We ran DFT (PBEsol) on wurtzite ZnO (P63mc) and found that its mean electron effective mass is 0.13 electron masses. In the lab, it shows an electron mass of 0.27 m_e (mean value).

When rhombohedral magnesium copper oxide MgCuO₂ (R-3m) is calculated with DFT (PBE), the formation energy is -1.49 eV per atom.

We ran rev-vdW-DF2 on orthorhombic Sn₂SbNbO₆ (Amm2) and found that its lattice constant a is 6.383 Å, its lattice constant b is 3.822 Å, its lattice constant c is 13.60 Å, its density is 5.486 g/cm³ and its mean distance to the nearest neighbour is 2.036 Å.

We ran DFT (PBE) on a two-dimensional structure of hafnium tantalum selenide HfTaSe₄ (in-plane εxx = εyy = -1%) and found that its work function is 4.86 eV.

When ScGa2Y3N6 (C2/m) is calculated with DFT (LDA), the volume is 11.8 Å³ per atom.

We ran MACE-MPA-0 (machine-learned potential) on orthorhombic MnCoPdCu intermetallic (Pmm2) (remark: without LO-TO splitting) and found that its highest zone-center phonon frequency is 226 cm⁻¹.

We ran DFT (PBEsol) on tetragonal cesium tin lead chloride Cs₂SnPbCl₆ (P4/mmm) (+2% (001) biaxial strain) and found that its lattice constant a is 5.679 Å, its lattice constant c is 11.06 Å, its density is 3.743 g/cm³, its mean distance to the nearest neighbour is 3.020 Å, its shortest distance from Cs to its first shell of neighbours is 3.930 Å and its longest distance from Cs to its first shell of neighbours is 4.016 Å.

When monoclinic AgCuAl₂ intermetallic (Cm) (-0.8% uniaxial deformation along [001]) is calculated with DFT (PBE), the lattice constant a is 9.078 Å, the lattice constant b is 3.032 Å, the lattice constant c is 4.545 Å, the density is 6.091 g/cm³, the mean distance to the nearest neighbour is 2.659 Å and the shortest distance from Ag to its first shell of neighbours is 2.652 Å.

When anti-CdCl2-type caesium oxide (R-3m) ((0001) biaxial strain, ε∥ = +2%, ε⊥ = 0) is calculated with DFT (PBEsol), the lowest optical phonon at the zone centre (negative if imaginary) is 50.93 cm⁻¹, the mean electronic relative permittivity is 4.556 and the long-wavelength refractive index (mean over directions) is 2.135.

We ran optB88-vdW on rhombohedral yttrium scandium antimonide YSc₃Sb₄ (R-3m) and found that its density of states within about 0.2 eV of the Fermi level is 0.164 states/eV per atom.

When a sheet of Al6Se5S is calculated with DFT (PBE), the electron affinity is 3.87 eV.

When orthorhombic ordered W₀.₅Mo₀.₅C (Pmm2) (+0.8% uniaxial deformation along [010]) is calculated with DFT (PBEsol), the volume is 10.3 Å³ per atom.

When K2PtH4 (I4/mmm) is calculated with optB88-vdW, the volume is 17.9 Å³ per atom.

When rhombohedral scandium indium aluminum oxide ScIn₂AlO₆ (R3) is calculated with DFT (PBEsol), the lattice constant a is 5.265 Å, the lattice constant c is 13.96 Å, the density is 5.910 g/cm³, the mean distance to the nearest neighbour is 1.983 Å, the shortest distance from Sc to its first shell of neighbours is 2.039 Å and the longest distance from Sc to its first shell of neighbours is 2.190 Å.

We ran DFT (PBEsol) on trigonal gallium vanadium carbide GaVC₂ (P3m1) (+2% (0001) biaxial strain) and found that its volume is 12.2 Å³ per atom.

We ran PBE+D3(BJ) on orthorhombic niobium molybdenum tin sulfide NbMoSn₂S₈ (Pmm2) (+2.25% (010) biaxial strain) and found that its longest distance from Nb to its first shell of neighbours is 2.487 Å and its strain normal to the (010) plane is -1.328 %.